Simulation summary

tetragonal Al3Ti (titanium trialuminide) (space group I4/mmm, tetragonal), free-standing (112) slab, 1.37 nm thick,, D0₂₂ structure, 6 atomic layers, 300 K, current along [11-1] by PBEsol on rescaled r2SCAN geometries (remark: not checked against measurements; functionals differ widely on its moments) → ballistic electrical conductance per unit transverse length 6.96 G₀/nm, ballistic conductance per unit area 0.394 ×10¹⁵ S/m², ratio of ballistic conductance per cross-sectional area to that of the bulk 0.766, electrical conductivity normalized to the bulk value for the same constant relaxation time 0.465
orthorhombic PdSi (palladium monosilicide) (space group Pnma, orthorhombic), free-standing (100) slab, 1.68 nm thick,, 24 atomic planes, Si termination top and bottom, bulk-truncated d_12(Si–Pd) = 0.97 Å, 300 K, I ∥ [001] by RPBE on rescaled r2SCAN geometries (remark: not checked against measurements) → Sharvin conductance per unit width with E_F shifted by -0.2 eV 7.10 G₀/nm, Sharvin conductance per unit width with E_F shifted by -0.1 eV 7.68 G₀/nm, Sharvin conductance per unit width with E_F shifted by +0.1 eV 6.59 G₀/nm, Sharvin conductance per unit width with E_F shifted by +0.2 eV 6.27 G₀/nm
trigonal Al3Pt2 (space group P-3m1, trigonal), free-standing (0001) slab, 1.04 nm thick,, 10 atomic planes, Al termination top and bottom, bulk-truncated d_12(Al–Pt) = 0.97 Å, 300 K, I ∥ [11-20] by RPBE on rescaled r2SCAN geometries (remark: not checked against measurements) → Sharvin conductance per unit width with E_F shifted by -0.2 eV 7.37 G₀/nm, Sharvin conductance per unit width with E_F shifted by -0.1 eV 6.62 G₀/nm, Sharvin conductance per unit width with E_F shifted by +0.1 eV 5.52 G₀/nm, Sharvin conductance per unit width with E_F shifted by +0.2 eV 5.27 G₀/nm
RuAl (space group Pm-3m), free-standing 1.12 nm thick (111) film, 13 atomic layers, both faces Al-terminated, with 6.5 O atoms/nm² adsorbed in an ordered layer on the top face, 300 K, current along [10-1] by PBEsol on rescaled r2SCAN geometries (remark: not checked against measurements) → ballistic electrical conductance per unit transverse length 11.1 G₀/nm, ballistic conductance per unit area 0.770 ×10¹⁵ S/m², ratio of ballistic conductance per cross-sectional area to that of the bulk 0.562, electrical conductivity normalized to the bulk value for the same constant relaxation time 0.302, ballistic conductance relative to the clean film along the same crystal direction 1.07
cubic AlOs (space group Pm-3m, cubic), free-standing (111) slab, 0.43 nm thick,, conduction along [1-21] at 300 K, 5 layers of atoms, each face ending in aluminum by PBEsol + non-self-consistent spin-orbit coupling on rescaled r2SCAN geometries (remark: not checked against measurements; functionals differ widely on its moments) → Sharvin conductance per unit width with E_F shifted by -0.2 eV 5.88 G₀/nm, Sharvin conductance per unit width with E_F shifted by -0.1 eV 5.71 G₀/nm, Sharvin conductance per unit width with E_F shifted by +0.1 eV 5.23 G₀/nm, Sharvin conductance per unit width with E_F shifted by +0.2 eV 4.42 G₀/nm
hexagonal IrAl3 (space group P63/mmc, hexagonal), free-standing (11-20) slab, 0.21 nm thick,, 1 atom thick, at 300 K, current in the [0001] direction by PBEsol on rescaled r2SCAN geometries (remark: not checked against measurements; partly reconstructed from the ideal cut) → Sharvin conductance per unit width with E_F shifted by -0.2 eV 2.00 G₀/nm, Sharvin conductance per unit width with E_F shifted by -0.1 eV 2.85 G₀/nm, Sharvin conductance per unit width with E_F shifted by +0.1 eV 1.97 G₀/nm, Sharvin conductance per unit width with E_F shifted by +0.2 eV 2.06 G₀/nm
tetragonal Pt2Si (diplatinum silicide) (space group I4/mmm, tetragonal), free-standing (101) slab, 1.32 nm thick,, 12 atomic planes, Pt termination top and bottom, bulk-truncated d_12(Pt–Si) = 0.82 Å, 300 K, I ∥ [010] by PBEsol on rescaled r2SCAN geometries (remark: not checked against measurements) → ballistic electrical conductance per unit transverse length 6.91 G₀/nm, ballistic conductance per unit area 0.408 ×10¹⁵ S/m², ratio of ballistic conductance per cross-sectional area to that of the bulk 0.816, electrical conductivity normalized to the bulk value for the same constant relaxation time 0.616
tetragonal TaP (tantalum monophosphide) (space group I41md, tetragonal), free-standing (001) slab, 1.14 nm thick,, asymmetric slab of 8 atomic layers, ordered F adlayer (9 atoms/nm²) on the Ta-terminated top surface, 300 K, transport along the higher-conductivity in-plane <100> direction by r2SCAN (remark: not checked against measurements) → ballistic electrical conductance per unit transverse length 6.96 G₀/nm, ballistic conductance per unit area 0.473 ×10¹⁵ S/m², ratio of ballistic conductance per cross-sectional area to that of the bulk 9.27, electrical conductivity normalized to the bulk value for the same constant relaxation time 8.30
cubic RuSi (ruthenium monosilicide) (space group Pm-3m, cubic), free-standing (111) slab, 1.09 nm thick,, conduction along [10-1] at 300 K, 13 layers of atoms, each face ending in silicon by PBEsol on rescaled r2SCAN geometries (remark: not checked against measurements) → ballistic electrical conductance per unit transverse length 7.81 G₀/nm, ballistic conductance per unit area 0.554 ×10¹⁵ S/m², ratio of ballistic conductance per cross-sectional area to that of the bulk 1.23, electrical conductivity normalized to the bulk value for the same constant relaxation time 0.925
trigonal Ta2N (tantalum heminitride) (space group P-3m1, trigonal), free-standing (10-10) slab, 0.44 nm thick,, 5 atomic layers, symmetric Ta termination, as-cut d_12 = 0.89 Å to the subsurface Ta layer, T = 300 K, I ∥ [1-210] by PBEsol + non-self-consistent spin-orbit coupling on rescaled r2SCAN geometries (remark: not checked against measurements) → ballistic electrical conductance per unit transverse length 7.27 G₀/nm, ballistic conductance per unit area 1.27 ×10¹⁵ S/m², ratio of ballistic conductance per cross-sectional area to that of the bulk 1.94, electrical conductivity normalized to the bulk value for the same constant relaxation time 1.12
cubic AlSc (space group Pm-3m, cubic), free-standing (110) slab, 3.1 nm thick,, 13-layer slab at 300 K, current in the [001] direction by RPBE on rescaled r2SCAN geometries (remark: not checked against measurements) → ballistic electrical conductance per unit transverse length 15.6 G₀/nm, ballistic conductance per unit area 0.387 ×10¹⁵ S/m², ratio of ballistic conductance per cross-sectional area to that of the bulk 1.02, electrical conductivity normalized to the bulk value for the same constant relaxation time 0.925
cubic PtAl2 (platinum dialuminide) (space group Fm-3m, cubic), free-standing (110) slab, 1.88 nm thick,, 9-layer slab at 300 K, current in the [1-10] direction by PBEsol on rescaled r2SCAN geometries (remark: not checked against measurements) → ballistic electrical conductance per unit transverse length 16.0 G₀/nm, ballistic conductance per unit area 0.660 ×10¹⁵ S/m², ratio of ballistic conductance per cross-sectional area to that of the bulk 0.742, electrical conductivity normalized to the bulk value for the same constant relaxation time 0.569
OsSi (space group Pm-3m), free-standing 0.42 nm thick (111) film, 5 atomic layers, both faces Si-terminated, 300 K, current along [10-1] by r2SCAN (remark: not checked against measurements) → ballistic electrical conductance per unit transverse length 4.79 G₀/nm, ballistic conductance per unit area 0.875 ×10¹⁵ S/m², ratio of ballistic conductance per cross-sectional area to that of the bulk 1.92, electrical conductivity normalized to the bulk value for the same constant relaxation time 1.05
Au (space group Fm-3m), free-standing 1.19 nm thick (111) film, 5 atomic layers, with 6.8 Cl atoms/nm² adsorbed in an ordered layer on the top face, 300 K, current along [10-1] by RPBE on rescaled r2SCAN geometries (remark: not checked against measurements; the adsorbed atoms are so close that they probably repel and overlap) → Sharvin conductance per unit width with E_F shifted by -0.2 eV 9.65 G₀/nm, Sharvin conductance per unit width with E_F shifted by -0.1 eV 9.96 G₀/nm, Sharvin conductance per unit width with E_F shifted by +0.1 eV 10.0 G₀/nm, Sharvin conductance per unit width with E_F shifted by +0.2 eV 9.70 G₀/nm
trigonal Al3Cu2 (space group P-3m1, trigonal), free-standing (10-10) slab, 1.14 nm thick,, conduction along [0001] at 300 K, 10 layers of atoms, each face ending in aluminum by RPBE on rescaled r2SCAN geometries (remark: not checked against measurements) → ballistic electrical conductance per unit transverse length 5.45 G₀/nm, ballistic conductance per unit area 0.365 ×10¹⁵ S/m², ratio of ballistic conductance per cross-sectional area to that of the bulk 0.595, electrical conductivity normalized to the bulk value for the same constant relaxation time 0.350
orthorhombic TiSi2 (titanium disilicide) (space group Fddd, orthorhombic), free-standing (111) slab, 0.87 nm thick,, axes labelled so that a is shortest and c longest, 14-layer slab, both surfaces Si-terminated, cut plane 0.28 Å above the next Si layer, 4.4 N atoms/nm² in an ordered overlayer on the upper surface, T = 300 K, transport along [10-1] by r2SCAN (remark: not checked against measurements) → ballistic electrical conductance per unit transverse length 3.98 G₀/nm, ballistic conductance per unit area 0.355 ×10¹⁵ S/m², ratio of ballistic conductance per cross-sectional area to that of the bulk 0.610, electrical conductivity normalized to the bulk value for the same constant relaxation time 0.242